{"formula": "hydroxylated monoclinic ZrO2(-111), with 4.5 bridging OH per nm²", "case": "reaction O-Hf(NEtMe)3* + H2O → O-Hf(NEtMe)2(OH)* + HNEtMe (co-reactant's ligand exchange; following O-H* + Hf(NEtMe)4 → O-Hf(NEtMe)3* + HNEtMe; the grafted Hf is bonded to two O of the surface), 1.33 nm² cell", "xc": "HSE06-D3(BJ)//r2SCAN+rVV10", "remark": "r2SCAN+rVV10 missed its lab check on barriers; a higher saddle may lie on the way; the barrier may be largely the molecule's release from another site", "energy barrier measured from the adsorbed state [eV]": 1.15, "transition state energy with respect to the isolated reactants [eV]": -0.07, "Ea,rev (from adsorbed products) [eV]": 0.66}
{"formula": "amorphous Al2O3 with 7.2 OH per nm²", "case": "reaction O-H* + SiMe3(NEt2) → O-SiMe3* + HNEt2 (SiMe3(NEt2) = (diethylamino)trimethylsilane), 1.11 nm² cell", "xc": "ωB97M-V//r2SCAN+rVV10", "remark": "r2SCAN+rVV10 missed its lab check on barriers; one patch of a glass that a learned potential made; the slab has a lower form", "reaction barrier from the adsorbed state [eV]": 0.84, "TS energy relative to separated reactants [eV]": -0.28}
{"formula": "Si(110) surface with Cl termination", "case": "reaction P(SiH3)3(g) + Cl* → P(SiH3)2* + SiH3Cl(g) (exchange with a surface group; the two bonds swap partners) at a surface Si atom, 1.25 nm² cell", "xc": "ωB97M-V//r2SCAN+rVV10", "remark": "not checked against measurements; includes the strain of a crowded layer; the saddle may be that of another motion", "energy barrier measured from the adsorbed state [eV]": 3.31, "transition state energy with respect to the isolated reactants [eV]": 2.85, "Ea,rev (from adsorbed products) [eV]": 2.71, "overall activation energy, largest rise from any state to a later one, with desorption included [eV]": 3.31}
{"formula": "Si0.5Ge0.5(100)-(2×1), with one H on each dimer atom", "case": "reaction Ge-H* + BuSH → Ge-SBu* + H2 (BuSH = butanethiol), 1.22 nm² cell", "xc": "rev-vdW-DF2//r2SCAN+rVV10", "remark": "r2SCAN+rVV10 missed its lab check on barriers; one random arrangement of the alloy", "reaction barrier from the adsorbed state [eV]": 1.43, "TS energy relative to separated reactants [eV]": 1.05}
{"formula": "amorphous Si3N4 with 4.3 NH2 and 4.3 NH per nm²", "case": "reaction N-H* + SiH3Me → N-SiH2Me* + H2 (SiH3Me = methylsilane), 1.16 nm² cell", "xc": "rev-vdW-DF2//r2SCAN+rVV10", "remark": "r2SCAN+rVV10 missed its lab check on barriers; its edge-sharing tetrahedra may be unusually reactive; one patch of a glass that a learned potential made; the slab has a lower form", "reaction barrier from the adsorbed state [eV]": 1.40, "TS energy relative to separated reactants [eV]": 1.04}
{"formula": "Cl-passivated Ge(001)-(2×1)", "case": "reaction GeH4(g) + Cl* → H* + GeH3Cl(g) (exchange with a surface group; the two bonds swap partners) at a surface Ge atom, 2.56 nm² cell", "xc": "rev-vdW-DF2//r2SCAN+rVV10", "remark": "not checked against measurements", "energy barrier measured from the adsorbed state [eV]": 1.13, "transition state energy with respect to the isolated reactants [eV]": 1.02, "Ea,rev (from adsorbed products) [eV]": 1.14, "overall activation energy, largest rise from any state to a later one, with desorption included [eV]": 1.13}
{"formula": "amorphous SiO2 with 4.1 OH per nm²", "case": "reaction CH3O3S* + H* → MeSO3H at a full inhibitor layer of methanesulfonic acid (bound by MeSO3H + OH* → CH3SO3* + H2O; 3.4 per nm²), 1.45 nm² cell", "xc": "HSE06-D3(BJ)//r2SCAN+rVV10", "remark": "r2SCAN+rVV10 missed its lab check on layers' densities and losses; one patch of a glass that a learned potential made; the products lie above the transition state; the slab has a lower form", "barrier height [eV]": 1.11}
{"formula": "a-TiO2", "case": "reaction Ti-O + H2O → Ti-OH + H-O of one molecule with one Ti-O bond, at one 2.02 Å bond picked as typical, with the attacked Ti bonded to 6 O, and the leaving O to 3 Ti at angles of 101° and 138° to the bond", "xc": "PBE0-D3(BJ) on r2SCAN+rVV10 geometries", "remark": "barely checked against measurements; a learned potential made the glass; other bonds change too; probably about 0.2 eV too low, to judge by coupled cluster on molecules; the search is unsure in glasses with a metal; includes the molecule's move from another atom, where it may react more easily; the attacked bond doesn't fully break; a higher saddle may lie on the way", "barrier height from the molecule's lowest-energy configuration adjacent to the bond [eV]": 0.40}
{"formula": "clean tungsten (110) surface", "case": "reaction OMe* + H* → MeOH (ligand's removal by adsorbed hydrogen; following MeOH → OMe* + H*), 1.13 nm² cell", "xc": "rev-vdW-DF2//r2SCAN+rVV10", "remark": "not checked against measurements", "forward activation energy [eV]": 1.78, "Ea,rev (from adsorbed products) [eV]": 0.19, "overall activation energy, largest rise from any state to a later one, with desorption included [eV]": 2.35}
{"formula": "amorphous GeO2", "case": "reaction Ge-O + H2 → Ge-H + H-O of one molecule with one Ge-O bond, at the bond with the lowest transition state found", "xc": "PBE0-D3(BJ) on r2SCAN+rVV10 geometries", "remark": "barely checked against measurements; a learned potential made the glass; probably about 0.2 eV too low, to judge by coupled cluster on molecules; reducing the cations instead may be far more favourable", "barrier height from the molecule's lowest-energy configuration adjacent to the bond [eV]": 1.49}
{"formula": "otherwise clean GaN(10-10) surface", "case": "reaction CH3* + H* → CH4(g) (recombinative desorption) at two bonded surface atoms (Al-CH3 and N-H), 1.32 nm² cell", "xc": "HSE06-D3(BJ)//r2SCAN+rVV10", "remark": "r2SCAN+rVV10 missed its lab check on barriers", "forward activation energy [eV]": 1.97}
{"formula": "bare GaAs(110) surface", "case": "reaction Al(CH3)3(g) → Al(CH3)2* + CH3* (dissociative adsorption; Al(CH3)2 goes to the As atom and CH3 to the Ga atom) at two bonded surface atoms (bare Ga and bare As), 1.35 nm² cell", "xc": "ωB97M-V//r2SCAN+rVV10", "remark": "r2SCAN+rVV10 missed its lab check on barriers", "energy barrier measured from the adsorbed state [eV]": 0.19, "transition state energy with respect to the isolated reactants [eV]": -1.03, "ΔE‡_rev [eV]": 0.37}
{"formula": "TiN(100) (clean surface)", "case": "reaction [C2H5O]* + RuCp2 → C5H5* + [C2H5O]Ru(C5H5) (RuCp2 = bis(cyclopentadienyl)ruthenium) at a full inhibitor layer of ethanol (bound by EtOH → C2H5O* + ½ H2; 6.7 per nm²), less one molecule per cell,, 1.78 nm² cell", "xc": "rev-vdW-DF2//r2SCAN+rVV10", "remark": "not checked against measurements; a lower path may exist; from a constrained structure, not a true saddle; its electronic state is in doubt", "reaction barrier from the adsorbed state [eV]": 4.85}
{"formula": "amorphous HfO2 surface with an OH density of 6.7 nm⁻²", "case": "reaction O-H* + AsH3 → O-AsH2* + H2, 1.19 nm² cell", "xc": "r2SCAN+rVV10", "remark": "this method missed its lab check on barriers; a lower path may exist; one patch of a glass that a learned potential made", "reaction barrier from the adsorbed state [eV]": 2.37, "TS energy relative to separated reactants [eV]": 1.84}
{"formula": "fluorinated bixbyite Y2O3(111) with 9.3 F/nm²", "case": "etch step *YF3 + HCl(g) → *YF3-Cl + H (on 1 O) (HCl splitting its H-Cl bond), 1.94 nm² cell", "xc": "r2SCAN+rVV10", "remark": "not checked against measurements; no saddle was found; the surface has many forms, and lower ones may exist", "activation barrier relative to the initial state [eV]": 0.00}
{"formula": "H-passivated AlN(0001), except at the reaction site", "case": "reaction Ga(CH3)3(g) + NH2* → NH(Ga(CH3)2)* + CH4(g) (exchange with a surface group; the two bonds swap partners) at a surface Al atom, H on three top atoms in four, a neighbouring Al bears H, 1.00 nm² cell", "xc": "rev-vdW-DF2//r2SCAN+rVV10", "remark": "not checked against measurements; a lower path may exist; the surface rearranged as it relaxed", "energy barrier measured from the adsorbed state [eV]": 1.36, "transition state energy with respect to the isolated reactants [eV]": 0.90, "Ea,rev (from adsorbed products) [eV]": 2.54, "overall activation energy, largest rise from any state to a later one, with desorption included [eV]": 1.36}
{"formula": "otherwise clean GaN(10-10) surface", "case": "reaction Cl* + H* → HCl(g) (recombinative desorption) at two bonded surface atoms (Ga-Cl and N-H), 1.32 nm² cell", "xc": "HSE06-D3(BJ)//r2SCAN+rVV10", "remark": "r2SCAN+rVV10 missed its lab check on barriers; no saddle was found", "forward activation energy [eV]": 3.26}
{"formula": "bare beta-Ga2O3(010)", "case": "reaction HfCl4 → HfCl3* + Cl* (dissociative adsorption), 1.37 nm² cell", "xc": "r2SCAN+rVV10", "remark": "this method missed its lab check on barriers", "energy barrier measured from the adsorbed state [eV]": 0.18, "transition state energy with respect to the isolated reactants [eV]": -3.71, "ΔE‡_rev [eV]": 0.37}
{"formula": "Mo(110) with 5.4 Cl per nm² on its terrace", "case": "etch step *MoO2Cl + *Cl → MoO2Cl2(g) (the Mo is an adatom, and takes Cl from the terrace), 1.12 nm² cell", "xc": "RPBE//r2SCAN+rVV10", "remark": "not checked against measurements", "activation barrier relative to the initial state [eV]": 0.14, "reverse activation barrier relative to the adsorbed products [eV]": 0.19, "overall energy barrier, desorption included (largest energy rise from any state to any later state) [eV]": 2.25}
{"formula": "NiAl(110) surface carrying 4.3 Br atoms per nm² on its terrace", "case": "etch step *AlBr + *Br → AlBr2(g) (the Al is an adatom, and takes Br from the terrace), 0.92 nm² cell", "xc": "r2SCAN+rVV10", "remark": "not checked against measurements", "barrier height [eV]": 0.03, "reverse activation barrier relative to the adsorbed products [eV]": 0.25}
{"formula": "β-ZrF4(100)", "case": "ligand transfer F* + Al(CH3)3 → CH3* + AlF(CH3)2, which hands CH3 to a top Zr atom (originally bonded to 6 F), 1.54 nm² cell", "xc": "RPBE//r2SCAN+rVV10", "remark": "r2SCAN+rVV10 missed its lab check on barriers; a higher saddle may lie on the way; a lower path may exist", "energy barrier from the adsorbed state [eV]": 0.22, "TS energy relative to separated reactants [eV]": 0.15, "reverse activation barrier relative to the adsorbed products [eV]": 0.37, "overall energy barrier, desorption included (largest energy rise from any state to any later state) [eV]": 0.67}
{"formula": "Rh(111) with a terrace F density of 9.1 per nm²", "case": "etch step *RhF2 + *F → RhF3(g) (the Rh is an adatom, and takes F from the terrace), 0.99 nm² cell", "xc": "RPBE//r2SCAN+rVV10", "remark": "not checked against measurements; a higher saddle may lie on the way; its electronic state is in doubt; r2SCAN+rVV10's magnetism here may be an artefact", "barrier height [eV]": 0.09, "reverse activation barrier relative to the adsorbed products [eV]": 0.13}
{"formula": "bare Cu(111)", "case": "reaction MoCl5 → MoCl4* + Cl* at a full inhibitor layer of pyridine (bound by pyridine → C5H4N* + ½ H2; 4.7 per nm²), 1.48 nm² cell", "xc": "rev-vdW-DF2//r2SCAN+rVV10", "remark": "not checked against measurements; from a constrained structure, not a true saddle; the adsorbed precursor is ionized, so this holds only at about one per cell; the inhibitors move aside, over an unknown barrier; the top may be a constrained point on the way into the layer", "reaction barrier from the adsorbed state [eV]": 1.57}
{"formula": "bare Ru(0001)", "case": "reaction Al(iBu)3 → C12H26Al* + H* (by C-H scission; Al(iBu)3 = triisobutylaluminium), 1.57 nm² cell", "xc": "RPBE//r2SCAN+rVV10", "remark": "r2SCAN+rVV10 missed its lab check on barriers; a lower path may exist", "reaction barrier from the adsorbed state [eV]": 0.59, "TS energy relative to separated reactants [eV]": 0.86}
{"formula": "clean (111) surface of platinum", "case": "reaction aniline → C6H6N* + H* (by C-H scission), 1.07 nm² cell", "xc": "optB88-vdW//r2SCAN+rVV10", "remark": "r2SCAN+rVV10 missed its lab check on barriers; its electronic state is in doubt", "reaction barrier from the adsorbed state [eV]": 1.58, "TS energy relative to separated reactants [eV]": -0.41}
{"formula": "H-covered 2×2 In0.5Ga0.5P(001) surface", "case": "reaction Mg(C5H5)2(g) + H* → MgC5H5* + C5H6(g) (exchange with a surface group; the molecule's C atom bonds to the surface group's H atom, and the rest of the molecule stays on the surface) at a surface P atom, one H on each dimer, 1.28 nm² cell", "xc": "RPBE//r2SCAN+rVV10", "remark": "not checked against measurements; one random arrangement of the alloy", "energy barrier measured from the adsorbed state [eV]": 0.61, "transition state energy with respect to the isolated reactants [eV]": 1.23, "Ea,rev (from adsorbed products) [eV]": 0.13, "overall activation energy, largest rise from any state to a later one, with desorption included [eV]": 1.23}
{"formula": "Co(0001) with a terrace Cl density of 1.2 per nm²", "case": "etch step *Co + *Cl → CoCl(g) (the Co is an adatom, and takes Cl from the terrace), 0.84 nm² cell", "xc": "r2SCAN+rVV10", "remark": "not checked against measurements", "barrier height [eV]": 0.28, "reverse activation barrier relative to the adsorbed products [eV]": 0.13}
{"formula": "H-terminated Si0.75Ge0.25(001)-(2×1) apart from the reaction site, pseudomorphically strained to Si (−1.0%)", "case": "reaction Ge2H6(g) → GeH3* + GeH3* (dissociative adsorption; GeH3 goes to the Ge atom and GeH3 to the Si atom) at the two atoms of one dimer (bare Si and bare Ge), 2.36 nm² cell", "xc": "r2SCAN+rVV10", "remark": "this method missed its lab check on barriers; one random arrangement of the alloy", "energy barrier measured from the adsorbed state [eV]": 0.81, "transition state energy with respect to the isolated reactants [eV]": 0.22, "max(Ej − Ei) over all states i and later states j of the reaction path [eV]": 0.81}
{"formula": "clean Cu2O(111) slab", "case": "ligand transfer O* + SOCl2 → O-SOCl* + Cl*, which hands Cl to a top Cu atom (originally bonded to 1 O), 1.24 nm² cell", "xc": "r2SCAN+rVV10", "remark": "not checked against measurements; a higher saddle may lie on the way; a lower path may exist; its electronic state is in doubt; the path was followed in a higher electronic state; the saddle covers only a later part of the step; the saddle may be that of another motion", "activation barrier relative to the initial state [eV]": 0.39}
{"formula": "a-WO3 with 4.1 OH/nm² (W native oxide model)", "case": "reaction O-H* + Ru(PhEt)(Et-chd) → O-Ru(Et-chd)(PhEt·H)* (Ru(PhEt)(Et-chd) = (1-ethyl-1,4-cyclohexadiene)(ethylbenzene)ruthenium), 1.46 nm² cell", "xc": "rev-vdW-DF2//r2SCAN+rVV10", "remark": "r2SCAN+rVV10 missed its lab check on barriers; a lower path may exist; an electron probably moves on adsorption; crowded by its periodic images; may be too low, as electrons probably enter the slab's coarsely sampled conduction band; one patch of a glass that a learned potential made; the adsorbed molecule is an ion", "reaction barrier from the adsorbed state [eV]": 0.72}
{"formula": "amorphous SiO_x (x = 1.5) in a supercell of composition Si44O66", "case": "reaction Si-Si + H2O → Si-OH + H-Si of one molecule with one Si-Si bond, at the bond with the lowest transition state found", "xc": "rev-vdW-DF2 on r2SCAN+rVV10 geometries", "remark": "barely checked against measurements; the glass is a bond-switching model; probably about 0.2 eV too low, to judge by coupled cluster on molecules", "barrier height from the molecule's lowest-energy configuration adjacent to the bond [eV]": 1.26}
{"formula": "Re(0001) with a terrace F density of 1.0 per nm²", "case": "etch step *ReF3 + *F → ReF4(g) (the Re is an adatom, and takes F from the terrace), 1.05 nm² cell", "xc": "rev-vdW-DF2//r2SCAN+rVV10", "remark": "not checked against measurements; a higher saddle may lie on the way", "barrier height [eV]": 0.75, "reverse activation barrier relative to the adsorbed products [eV]": 0.27}